DFT results

Formula & Space group & System & Functional & Remark & Result & experiment \\
\hline
LiGeAs & R$\bar{3}$m, #166 & - & r2SCAN+rVV10 & - & ρ 4.580 g/cc; mean nearest-neighbour distance 2.566 Å; a-axis lattice constant 3.973 Å; lattice parameter c 24.58 Å; average Ge-site bond length (3 nearest neighbors) 2.614 Å & - \\
TaB2 & P63/mmc & - & r2SCAN meta-GGA & - & computed band gap E$_g$ 0.00 eV & TaB2 (P6/mmm): band gap = 0 eV (metallic, no gap) \\
SrCu5 & F-43m & - & WC & - & density of electronic states g(E) within roughly 0.4 eV on either side of the Fermi level 0.472 states/eV per atom; maximum phonon frequency at Γ (simulation cell) 305.0 1/cm & - \\
CaY$_3$Pt$_4$Mg$_2$ & C2, #5 & - & DFT (PBEsol) & - & K$_0$ 98 GPa & - \\
LaYC$_4$ & Cmmm, #65 & - & vdW-DF2 & - & density of electronic states g(E) within roughly 0.4 eV on either side of the Fermi level 0.321 states/eV per atom & - \\
Rb$_4$AuBr$_3$ & Cmmm, #65 & - & DFT (PBEsol) & - & static k value 5.6 & - \\
Mg2Al2Se3Te2 & P-3m1 & - & HSE06+D3 & - & minimum optical phonon frequency ω$_{min}$ at the Γ point (imaginary modes negative) 28.40 1/cm & - \\
KTlPdCl$_3$Br & Pm, #6 & - & HSE06 hybrid DFT & - & E$_f$ -1.22 eV per atom & - \\
wurtzite GaAs & P63mc & +1.5% biaxial strain in the (11-20) plane & TPSSh & - & computed band gap E$_g$ 0.86 eV & unstrained GaAs (zincblende, F-43m): band gap = 1.4 eV \\
Sr$_2$Cu & Fm$\bar{3}$m, #225 & - & HSE06 hybrid DFT & - & average electron speed at the Fermi level 5.258 10⁵ m/s & - \\
Cu2ZnGeTe4 & I-4 & -1.5% biaxial strain in the (001) plane & r2SCAN meta-GGA & - & (001) out-of-plane strain 1.643 % & - \\
RbSiH3 & P21/m & - & DFT (PBEsol) & - & K$_0$ 13 GPa & - \\
ordered Al$_{0.25}$Ga$_{0.75}$N & Cm, #8 & - & HSE06 hybrid DFT & - & computed band gap E$_g$ 3.75 eV & Al0.25Ga0.75N (alloy, amorphous): optical gap = 4.1 eV (film, from transmission cutoff near 300 nm, UV-visible transmission) \\
SiC & Pnnm, #58 & at a pressure of 3 GPa & r2SCAN meta-GGA & - & longest C–neighbour distance in the first coordination sphere 1.604 Å; dilatation ΔV/V -1.386 % & - \\
GaO & Imm2, #44 & - & DFT (PBEsol) & without LO-TO splitting & maximum zone-center phonon frequency (no LO-TO splitting) 620 1/cm & - \\
IrCo$_2$Al$_2$Ga & I4/mmm, #139 & - & DFT (PBEsol) & - & magnetic moment 0.05 μ_B/atom & - \\